Calculated properties

Within a mean-field microkinetic model on r2SCAN+rVV10//rev-vdW-DF2 (worse than guessing on published processes), thermal ALD of MoSi2 on Mo/Si-terminated tetragonal MoSi2(110) from Mo(CO)6, then Si2Cl6, then H2 (doses: 10 Pa for 2 s then 100 Pa for 10 s then 100 Pa for 10 s, with 5 s purges) (remark: this model missed its lab check; growth from the precursor alone may be false; the model has no sink for the precursor's carbon, so any that stays limits growth; some by-products' volatility is assumed; no growth of MoSi2, with solid SiO2 favoured; that may be false, as this functional puts deposition too far uphill) is found to have a net areal density of Mo atoms added per cycle at 100 °C of 0.00 atoms/nm², a net areal density of Si atoms added per cycle at 100 °C of 0.00 atoms/nm², a net areal density of Mo atoms added per cycle at 200 °C of 0.048 atoms/nm² and a net areal density of Si atoms added per cycle at 200 °C of 0.096 atoms/nm².
thermal (plasma-free) ALD of Mo on Mo(111), MoO2Br2 + NH3 chemistry (doses: 10 Pa for 2 s then 100 Pa for 10 s, with 5 s purges) was studied in a mean-field microkinetic model on optB88-vdW//rev-vdW-DF2 (worse than guessing on published processes) (remark: this model missed its lab check; a real surface may go on oxidising; saturation is unsure, as dense layers rebuild the surface; no growth of Mo, with solid MoN favoured; that may be false, as this functional puts deposition too far uphill), where its net areal density of Mo atoms added per cycle at 100 °C equals 0.00 atoms/nm².